Calculated properties

Q: What does HISS give for a sheet of PbMnBr4 (P2/m) (2 layers)?
A: The magnetic moment is 0.83 μB/atom.

Task: estimate the HSE06 result for a tetragonal CaPdGa$_2$Ge(100) slab (I4mm, no. 107) (4.1 Å film) (remark: doubtful).
Answer: DOS within ~0.2 eV of E$_F$ 0.333 states/eV per atom

Task: estimate the HSE06 result for a tetragonal Rh$_4$CoGa$_5$(110) slab (P4/mmm, no. 123) (8.4 Å film).
Answer: DOS within ~0.2 eV of E$_F$ 0.290 states/eV per atom, degree of spin polarisation around E$_F$ -5.38 % and largest local magnetic moment (spin contribution) 1.768 μB

Task: estimate the LDA result for orthorhombic CuGeO3 (Pmma) (remark: not the ground state).
Answer: calculated E$_{gap}$ (HOMO-LUMO) 0.000 eV

Q: What does LDA give for Pt substituting for Zr in c-Zr3N4 (I-43d) (1 in 12)?
A: The calculated maximum bandgap in the neighbourhood of the Fermi energy is 0.364 eV and the calculated E$_{gap}$ (HOMO-LUMO) is 0.364 eV.
As measured, undoped Zr3N4 (cubic Th3P4 type, I-43d) has a band gap of 1.6 eV (direct; spectroscopy combined with theory, soft X-ray spectroscopy).

Task: estimate the PBEsol result for N substituting for C (site 4 of 4) in Ta7VC8 (P-1) (1 in 16).
Answer: DOS within ~0.4 eV of E$_F$ 0.336 states/eV per atom

Task: estimate the TASK result for tetragonal Fr$_2$SnI$_4$ (I4/mmm, no. 139).
Answer: hole conductivity effective mass (directional harmonic mean) 0.176 m0

Task: estimate the rMS-RPBEl result for the (110) surface of Sr2MgZn (P4/mmm) (5.5 Å film).
Answer: calculated VBM–CBM gap 0.00 eV

Q: What does HSE06 give for Ba2Sr2SiGe (P-4m2)?
A: The calculated VBM–CBM gap is 0.54 eV.

Q: What does PBEsol give for the (11-20) surface of Ca2SnTe3 (P-3m1) (4.5 Å film)?
A: The ionisation energy is 4.84 eV.

Task: estimate the HSE06 result for the (11$\bar{2}$0) face of rhombohedral CsBr$_3$ (cesium tribromide) (R$\bar{3}$m, no. 166) (16.0 Å film).
Answer: mean NN distance 2.839 Å, film thickness measured between the outermost atomic centers 13.59 Å and minimum atomic pair distance r$_{min}$ 2.540 Å

Q: What does vdW-DF2 give for the (10-10) surface of NiNbP2 (P63/mmc) (11.6 Å film)?
A: The DOS within ~0.2 eV of E$_F$ is 0.549 states/eV per atom.

Q: What does v2-sregTM give for the (100) surface of Pt2Cu (Pnma) (7.6 Å film)?
A: The DOS within ~0.2 eV of E$_F$ is 0.990 states/eV per atom.

Task: estimate the GFN1-xTB (tight binding) result for P substituting for Se (site 1 of 4) in HfPt4S2Se8 (P-3m1) (12.5% P) (remark: doubtful: it relaxed to a cell whose proportions differ from the given one's by over 8%).
Answer: calculated E$_{gap}$ (HOMO-LUMO) 0.000 eV

Q: What does PBEsol give for a rhombohedral Eu$_2$PI(11$\bar{2}$0) slab (R$\bar{3}$m, no. 166) (6.4 Å film)?
A: The specific surface energy is 0.84 J/m2.

Task: estimate the r2SCAN-L result for a neutral calcium-site vacancy in orthorhombic CaPdNiAl$_5$ (Imm2, no. 44) (32-atom cell).
Answer: DOS within ~0.4 eV of E$_F$ 0.395 states/eV per atom

Task: estimate the r2SCAN result for Cr3Si-type Mo$_3$Al.
Answer: DOS within ~0.4 eV of E$_F$ 0.418 states/eV per atom

Q: What does LDA+SOC give for orthorhombic dimolybdenum carbide?
A: The DOS within ~0.4 eV of E$_F$ is 0.587 states/eV per atom.

Task: estimate the r2SCAN result for triclinic BaPtBi$_3$ (P1, no. 1).
Answer: lattice parameter a 6.631 Å, b 6.640 Å and c-axis lattice parameter 7.133 Å

Task: estimate the r2SCAN+rVV10 result for substitutional vanadium on the germanium site in triclinic Tl$_2$GeSe$_3$ (P$\bar{1}$, no. 2) (1 in 6) (remark: doubtful: it includes the strain energy of another functional's geometry).
Answer: ΔE$_{sub}$ -1.17 eV

Q: What does HSE06 give for a neutral O vacancy (site 3 of 7) in Rb2Ti6O13 (C2/m) (42-atom cell, from the pure elements) (remark: doubtful: it includes the strain energy of another functional's geometry)?
A: The defect formation energy is 5.76 eV.

Q: What does optB88-vdW give for an orthorhombic Cd$_4$ZnSe$_2$Te$_3$(010) slab (Imm2, no. 44) (4.4 Å film)?
A: The ionisation energy is 5.55 eV.

Q: What does r2SCAN give for substitutional iron on the rhodium site in cubic MgZrRuRh (F$\bar{4}$3m, no. 216) (1 in 8) (remark: doubtful)?
A: The total magnetization of the cell is 3.038 μB.

Q: What does PBEsol give for the (11-20) surface of Cd3HgS2Se2 (R3m) (6.3 Å film)?
A: The specific surface energy is 0.36 J/m2.